monoclinic ZrO2 [P2_1/c, #14], arsenic atom occupying an oxygen lattice site (AsO), at the O site with 3 Zr neighbors (average distance 2.09 Å), spin moment 1 μB in the 0 charge state and 0 μB in the -1 charge state | HISS (remark: it has rearranged away from the named sites; one charge is never the lowest (negative U); such values missed their lab check) | PL FWHM (0 K, electron capture, initial charge 0): 0.51 eV
4H-SiC [P6_3mc, #186], carbon monovacancy neighboring a fluorine atom occupying a carbon lattice site (VC–FC), both on k sites of C, spin moment 1 μB in charge state 0 and 0 μB in charge state -1 | DD-r²SCAN (remark: other motions may carry the capture; the carrier changes its orbital on the way; one vibration describes it poorly; such barriers missed their lab check, and real ones can be far lower) | electron capture barrier from Marcus theory (initial charge state 0): 0.07 eV
hexagonal Os [P6_3/mmc, #194], interstitial fluorine (F_i), p(F2) = 1 bar, compound formation neglected | r²SCAN+rVV10 on rescaled r²SCAN geometries (remark: not checked against measurements) | log10 of the fluorine solubility (atoms per host atom) at 100 °C: -71.6 | log10 of the fluorine solubility (atoms per host atom) at 400 °C: -41.7 | log10 of the fluorine solubility (atoms per host atom) at 800 °C: -27.9
SiH2Cl adsorbed on Si-terminated tetragonal WSi2(112) precovered with 18.5 W per nm², 1.24 nm² cell | rev-vdW-DF2 (remark: an adsorbed state may be short-lived; the layer is metastable) | nearest surface W distance from adsorbate Si: 2.42 Å | nearest surface W distance from adsorbate H: 1.90 Å | nearest surface W distance from adsorbate Cl: 2.46 Å | maximum Si-H bond length within the adsorbate: 1.70 Å | intramolecular Si–Cl bond length of the adsorbed species: 2.36 Å
amorphous In-Zn-O with In:Zn = 1:1, O atom (bonded to 1 In and 3 Zn; 3.87 Å from the defect) at an O vacancy holding one H (charge -1; as H on metal; the missing O was bonded to 1 In and 3 Zn; nearest metals Zn at 2.2 Å, Zn at 2.2 Å, Zn at 2.2 Å, In at 2.3 Å and Zn at 2.7 Å) | DFT-r2SCAN (remark: not checked against measurements; a learned potential made the glass; it may ionize in a larger cell; metals trap two of the electrons, and in HSE06 such forms are almost never as stable as charge +1; without the cell's charged background, about 0.2 eV higher per unit of positive charge; with the core hole its sign may differ) | O 1s binding energy shift without final-state effects, relative to the O average in the defect-free film: 0.04 eV | change in the atom's initial-state O 1s binding energy on introducing the defect: 0.24 eV
amorphous InGaZnO_x (In/Ga/Zn molar ratio 2/1/3), O atom (neighbours Zn at 1.90 Å (which has 4 O), Zn at 1.95 Å (4 O), Zn at 1.96 Å (4 O), In at 2.16 Å (6 O); 2.7 Å from the defect) at an O vacancy holding one H (charge -1; as H on metal; the missing O was bonded to 2 In, 1 Ga and 1 Zn; nearest metals In at 1.8 Å, In at 2.2 Å, Ga at 2.4 Å, Zn at 2.8 Å and Zn at 3.4 Å) | HSE06 ΔSCF on r²SCAN geometries (remark: not checked against measurements; a learned potential made the glass; it may ionize in a larger cell; metals trap two of the electrons, and in HSE06 such forms are almost never as stable as charge +1; includes a lasting rearrangement of the glass; without the cell's charged background, about 0.2 eV higher per unit of positive charge) | O 1s BE shift vs. mean O BE of the defect-free film: 0.10 eV
HfZrO4 [Pc, #7], strontium atom occupying a hafnium lattice site neighboring a lanthanum atom occupying a zirconium lattice site (SrHf–LaZr), chemically ordered alloy, most stable configuration at every charge state | DFT-HSE06 (remark: the supercell may bias an open shell's anisotropy; not checked against measurements) | rate of change of formation energy with (001) in-plane biaxial tensile strain at charge 0: -470 meV/% | strain derivative of the defect formation energy under uniaxial tension along [100], charge state 0: -65 meV/%
PtF6 adsorbed on Si-terminated PtSi(011) (axes b < a < c) precovered with 3.8 N(CH3)2 per nm², 1.58 nm² cell | rev-vdW-DF2 (remark: this method missed its lab check on clean surfaces; includes a transfer of charge that depends on the cell, and is probably overstated; an adsorbed state may be short-lived; only a state on top of the layer, and a chemisorbed one may have been missed) | adsorption energy E_ads (negative = bound): -3.67 eV